a C dangling bond (backed by three Si) near the interface of SiO2 on the polar faces of 4H-SiC (model 3) (0.7 Å into the 4H-SiC from interface 2, the C face, (000-1), of 4H-SiC against SiO2, total charge +1, reaction: C-H → bare C + H in a nearby bond) was studied in r2SCAN (remark: one path at one site in one model; the bonds that change differ from those named; the same calculation in HSE06 missed its lab check), where its energy of the transition state relative to the neutral passivated site alone and a hole at the valence edge of 4H-SiC equals 3.49 eV.